- initially bare Mo(110), then modified (added N: 1.2 per nm²), recoil ejection of MoN from the surface, kick along the outward normal to the group MoN as a whole with ligands that it shared with its neighbours, which has 10 Mo-Mo and 3 N-Mo bonds to the surface and whose Mo lies 1.10 Å below the highest atom, 0.84 nm² cell at 0 K, one trajectory after a recoil of 9.319 eV, the departing fragment being the kicked atoms with any ligands that hung on them, less any that have broken away: r²SCAN molecular dynamics inward force on the departing fragment at 14.29 fs 6.30 eV/Å, inward force on the departing fragment at 28.73 fs 3.71 eV/Å, inward force on the departing fragment at 46.93 fs -3.14 eV/Å, inward force on the departing fragment at 63.65 fs 3.00 eV/Å, inward force on the departing fragment at 83.3 fs 4.59 eV/Å, inward force on the departing fragment at 114.18 fs -0.54 eV/Å
- hydroxylated monoclinic HfO2(-111), with 2.3 terminal OH and 2.3 bridging OH per nm², then modified (OH replaced by Cl: 3.1 per nm²), recoil ejection of HfCl from the surface, kick along the outward normal to the group HfCl as a whole with ligands that it shared with its neighbours, which has 6 Hf-O, 1 Hf-Cl and 1 Cl-Hf bonds to the surface and whose Hf lies 2.51 Å below the highest atom, 1.31 nm² cell at 0 K, one trajectory after a recoil of 24.47 eV, the departing fragment being the kicked atoms with any ligands that hung on them, less any that have broken away: r²SCAN molecular dynamics inward force on the departing fragment at 11.8 fs 5.61 eV/Å, inward force on the departing fragment at 22.3 fs 5.47 eV/Å, inward force on the departing fragment at 35.8 fs 5.22 eV/Å, inward force on the departing fragment at 47.8 fs 4.62 eV/Å, inward force on the departing fragment at 62.8 fs 3.70 eV/Å, inward force on the departing fragment at 77.8 fs 4.24 eV/Å
- AlN(0001) with 0.75 ML F (three per four top-layer Al atoms), recoil ejection of AlF from the surface, AlF (bridging ligands included) given a 13.7 eV kick normal to and out of the surface, 3 Al-N and 1 F-Al bonds to the surface, Al lying 1.81 Å below the top atom, 1.00 nm² lateral cell, 0 K, one MD run, desorbing fragment = kicked atoms with retained ligands, minus any fragments that broke loose: r²SCAN molecular dynamics inward force on the departing fragment at 7.24 fs 5.57 eV/Å, inward force on the departing fragment at 15.16 fs 6.75 eV/Å, inward force on the departing fragment at 24.25 fs 6.23 eV/Å, inward force on the departing fragment at 36.52 fs 4.99 eV/Å, inward force on the departing fragment at 54.69 fs 0.29 eV/Å, inward force on the departing fragment at 77.36 fs 0.74 eV/Å
- Si$_{0.5}$Ge$_{0.5}$(100) with Si–OH and Ge–H on each dimer, the two orientations alternating along the row, recoil ejection of GeH from the surface, GeH given 8.597 eV along the outward surface normal as one unit, bound by 3 Ge-Si bonds, Ge 2.14 Å beneath the top atom, 1.22 nm² cell, T = 0 K, one MD run, leaving fragment counted as the kicked atoms and any ligands that stayed on them, without those that detached: r²SCAN molecular dynamics inward force on the departing fragment at 149.59 fs 1.97 eV/Å, inward force on the departing fragment at 193.55 fs -1.42 eV/Å